First-principles data

Ca2RhGaN (P4/mmm) / r²SCAN+SOC / energy of formation -0.62 eV per atom
trigonal Al2PAs (P3m1, No. 156), at 2 GPa / r2SCAN meta-GGA / lowest optical phonon at the zone centre (negative if imaginary) 91.40 cm⁻¹ / mean lattice thermal conductivity at 300 K 62.53 W/(m K) / lattice thermal conductivity across the c axis at 300 K 69.40 W/(m K) / lattice thermal conductivity along the c axis at 300 K 48.80 W/(m K) / mean lattice thermal conductivity at 300 K with a single isotope of each element 62.53 W/(m K)